Calculated properties

Crystal  System  Functional  Remark  Result
substitutional Co on the Al sublattice at the (211) twin boundary in θ-CuAl$_{2}$  1 solute atom per 0.74 nm²  RPBE  not checked against measurements  E$_{seg}$ at the most stable segregation site, relative to a substitutional site in bulk CuAl$_{2}$ (negative if bound) -0.87 eV
Cu substituting for Al at the coincidence interface of Al-terminated θ-CuAl2(001) with two sheets of graphene  3:20 surface-cell matching with a 15° twist, graphene strained in plane by 3.5% and -0.4%, one antisite per 1.08 nm²  r2SCAN+rVV10  not checked against measurements; an idealized interface, with no sites tried inside the graphene  E$_{seg}$ at the most stable segregation site, relative to a substitutional site in bulk CuAl$_{2}$ (negative if bound) -0.12 eV
Si substituting for Al at the coincidence interface of Al-terminated θ-CuAl2(001) with O-terminated α-quartz SiO2(0001)  substituting on the most compressed Al site, one solute atom per 1.08 nm², matched at 3:5 surface cells, rotated by 15°, SiO2 strained by 3.5% and -0.4%  DFT-r2SCAN  not checked against measurements; an idealized interface, with no sites tried inside the SiO2; the partner has distorted  impurity segregation energy with respect to a substitutional lattice site in bulk CuAl$_{2}$ (negative if bound) 0.05 eV
Al substituting for Cu at the metastable form of the coincidence interface of Al-terminated θ-CuAl2(001) with N-terminated WC-type TaN(0001)  substituting for Cu 2.7 Å from the interface plane, one antisite atom per 1.08 nm², matched at 3:15 surface cells, rotated by 15°, TaN strained by 0.1% and -3.7%  DFT-r2SCAN  not checked against measurements; an idealized interface, with no sites tried inside the TaN; the clean interface may be only metastable; a lower structure may exist  impurity segregation energy with respect to a substitutional lattice site in bulk CuAl$_{2}$ (negative if bound) -0.59 eV
Cu substituting for Al at the coincidence interface of Al-terminated θ-CuAl2(001) with Ti(0001)  substituting for Al 1.2 Å from the interface plane, one antisite atom per 1.08 nm², matched at 3:15 surface cells, rotated by 15°, Ti strained by 0.1% and -3.6%  DFT-r2SCAN  not checked against measurements; an idealized interface, with no sites tried inside the Ti; the partner has distorted; may not be fully relaxed; the host has moments that may be an artifact; the interface was relaxed in a higher electronic state  impurity segregation energy with respect to a substitutional lattice site in bulk CuAl$_{2}$ (negative if bound) -0.37 eV
Al substituting for Cu at the coincidence interface of Al-terminated θ-CuAl2(001) with TiN(001)  one antisite atom per 0.72 nm², matched at 1:4 surface cells, rotated by 0°, TiN strained by 0.3% and 0.3%  DFT-r2SCAN  not checked against measurements; an idealized interface, with no sites tried inside the TiN  E$_{seg}$ at the most stable segregation site, relative to a substitutional site in bulk CuAl$_{2}$ (negative if bound) 0.32 eV